We ran DD-PBE0 on HSE06 geometries on a hafnium–oxygen divacancy (V_Hf–V_O) in monoclinic HfO2 (charge -1, spin 1/2, on the O site with 3 Hf at a mean 2.08 Å, about C1 symmetry, nucleus: O with 2 Hf at 1.93 to 1.98 Å, 2.79 Å from the atom with the most spin) (remark: this charge is never the stable one) and found that its isotropic ¹⁷O hyperfine constant A_iso is -9.85 MHz, its electron–nuclear dipolar coupling constant T for ¹⁷O (A∥ = A_iso + 2T) is -5.95 MHz, its electric quadrupole interaction constant eQV_zz/h of O-17 is 1.28 MHz and its net unpaired spin inside the atomic Voronoi polyhedron is 0.033 electrons.
We ran ωB97M-V//ωB97X-D3(BJ) on the gas-phase dissociative ionization e⁻ + InH3(py) → InH2(py)⁺ + H + 2 e⁻ (py: pyridine) (remark: not checked against measurements) and found that its thermochemical onset at 0 K is 8.34 eV.
When amorphous In-Ga-Zn oxide (In:Ga:Zn = 2:1:1) (defect-free, quenched sample 1) is calculated with r2SCAN ΔSCF (remark: such values missed their lab check; a learned potential made the glass), the Δ(ΔBE) vs. crystalline In2O3 (mean O 1s BE minus mean In 3d BE) is -0.01 eV, the Δ(ΔBE) vs. crystalline β-Ga2O3 (mean O 1s BE minus mean Ga 2p BE) is -0.31 eV and the Δ(ΔBE) vs. crystalline ZnO (mean O 1s BE minus mean Zn 2p BE) is -0.48 eV.
We ran rev-vdW-DF2 on the reaction RuH(PF3)* → RuH* + PF3* on Ru/Si-terminated CsCl-type RuSi(110) and found that its d_TS(Ru-P), breaking bond is 2.37 angstrom, its ν‡ (magnitude of the imaginary frequency, fixed slab) is 38 cm-1, its net atomic Bader charges summed over the adsorbate in the transition state is -0.71 e and its change in forward activation energy on including zero-point energy is -0.02 eV.
We ran scalar-relativistic PBE0 on a neutral Al atom interacting with a neutral Ru atom in vacuum (lowest electronic state found, relative to the separate atoms) (remark: not checked against measurements) and found that its pair potential V(r) at r = 0.2 Å is 10428.8 eV, its pair potential V(r) at r = 0.25 Å is 6390.6 eV, its pair potential V(r) at r = 0.3 Å is 4178.8 eV, its pair potential V(r) at r = 0.35 Å is 2893.9 eV, its pair potential V(r) at r = 0.4 Å is 2081.8 eV and its pair potential V(r) at r = 0.45 Å is 1500.6 eV.
We ran r2SCAN+rVV10 on a surface O atom (bonded to 3 Al, and to Al of the adsorbate; 0.2 Å below the adsorbate-free surface's top heavy atom; one of 3 alike) beside intact adsorbed AlMe2(OiPr) on pristine (0001) facet of α-phase Al2O3 (coverage 0.73 per nm²) (remark: at best metastable, as a reacted form is lower) and found that its min. O-Al bond distance is 1.78 angstrom, its maximum bond distance r_max(O–Al) is 2.01 angstrom and its bond length between surface O and adsorbate Al is 1.91 angstrom.
When antipolar orthorhombic (Pbca) HfO2 with Lu on 12.5% of the cation sites and compensating vacancies on 3.12% of the O sites (stress-free, one quasi-random Hf28Lu4O62 cell) is calculated with LDA (remark: not checked against measurements), the smallest of the three pseudocubic lattice parameters is 4.985 angstrom, the second-longest pseudocubic lattice parameter is 5.049 angstrom and the largest of the three pseudocubic cell lengths is 5.185 angstrom.
We ran r2SCAN on r2SCAN+rVV10 geometries on a surface N atom (bonded to 3 Si, and to B of the adsorbate; 0.1 Å below the adsorbate-free surface's top heavy atom) beside intact adsorbed BCl3 on pristine (0001) facet of β-phase Si3N4 (coverage 0.67 per nm²) (remark: the surface is metastable, as it has a lower form; at best metastable, as a reacted form is lower) and found that its net Bader charge of the nitrogen atom in the ground state is -2.35 e and its N Bader charge (core-hole state, incl. hole charge) is -1.80 e.
We ran HSE06 on r2SCAN geometries on an O atom (bonded to 3 In and 1 Ga; to 2 In and 1 Ga without the defect; 2.53 Å from the defect) at an O vacancy holding one H (charge -1; as H on metal; the missing O was bonded to 1 In, 1 Ga and 2 Zn; nearest metals Zn at 1.7 Å, Zn at 1.8 Å, Ga at 1.8 Å, In at 2.6 Å and Zn at 3.3 Å) in amorphous InGaZnO4 quenched at 270 K/ps (remark: such values missed their lab check; a learned potential made the glass; it may ionize in a larger cell; metals trap two of the electrons, and in HSE06 such forms are almost never as stable as charge +1) and found that its electric quadrupole coupling constant C_Q of the O-17 nucleus is 3.89 MHz.
When the reaction [CH2O]* + Mo(NtBu)2(NMe2)2 → NMe2* + [CH2O]Mo(NtBu)2(NMe2)* (Mo(NtBu)2(NMe2)2 = bis(tert-butylimido)bis(dimethylamido)molybdenum) at a full inhibitor layer of trimethoxy(propyl)silane (bound by Si(nPr)(OMe)3 → SiC5H13O2* + CH2O* + ½ H2; 2.0 per nm²), less one molecule per cell, on bare W(110) (1.48 nm² cell) is calculated with rev-vdW-DF2//r2SCAN+rVV10 (remark: not checked against measurements; an unconfirmed saddle; the reference layer relaxed to a lower form), the ΔE‡ relative to the separated reactants is -0.28 eV and the E_a from the adsorbed state is 1.07 eV.
When polar o-HfO2 with 6.25% of the cations replaced by Sn (stress-free, one quasi-random Hf30Sn2O64 cell, single domain, axis 1 the long one and 3 along the polarization as counted from fluorite) is calculated with r2SCAN+rVV10 (remark: not checked against measurements), the C44 is 98 GPa, the C55 is 94 GPa and the C66 is 139 GPa.
When the aqueous reaction H2O + H16GeSi9 (SMILES [SiH2]1[SiH]2[SiH2][SiH]3[SiH2][SiH]1[SiH2][SiH]([SiH2]2)[GeH2]3) → H18GeOSi9 (SMILES O[SiH]1[SiH2][SiH]2[SiH2][SiH]([GeH3])[SiH2][SiH]([SiH2]1)[SiH2]2) (undissociated molecules at 1 mol/L in pure water, no explicit solvent) is calculated with PBE0-D3(BJ)/SMD//B3LYP-D4 (remark: checked against only a few measurements), the Gibbs free energy change for the reaction at 25 °C is 3.9 kJ mol⁻¹.
We ran RPBE on B at the Mo(110)/TaN(0001) coincidence interface with Ta-terminated WC-type TaN (one solute atom per 1.05 nm², matched at 15:14 surface cells, rotated by 0.4°, TaN strained by 1.4% and -0.7%) (remark: not checked against measurements; an idealized interface, with no sites tried inside the TaN) and found that its lowest segregation energy, referenced to an interstitial site in bulk Mo (negative values favour segregation) is -1.79 eV.
When a C atom (bonded to O and Co; one of 2 alike) of intact adsorbed dicobalt hexacarbonyl tert-butylacetylene on pristine rhodium (111) substrate (coverage 1.01 per nm²) is calculated with RPBE ΔSCF on r2SCAN+rVV10 geometries (remark: its lab check passed, but had no case like this; at best metastable, as a reacted form is lower), the C 1s BE (vs. E_F, one-point calibration to experiment) is 286.08 eV.
We ran r²SCAN on an O atom (bonded to 2 Ga and 1 Zn; 3.80 Å from the defect) at an O vacancy (charge +2; the missing O was bonded to 1 Ga and 2 Zn; nearest metals Zn at 2.5 Å, Zn at 2.5 Å, Ga at 2.9 Å, Ga at 3.1 Å and Ga at 3.4 Å) in Ga-Zn-O in the amorphous phase (Ga:Zn at. ratio 1:2) (remark: such values missed their lab check; a learned potential made the glass; includes a lasting rearrangement of the glass) and found that its electric quadrupole coupling constant C_Q of the O-17 nucleus is 5.68 MHz and its quadrupole asymmetry parameter η is 0.45.
We ran ωB97M-V//ωB97X-D3(BJ) on the gas-phase dissociation TeMe⁺ → Te⁺ + CH3 (remark: not checked against measurements) and found that its dissociation energy (T = 0 K) is 2.89 eV.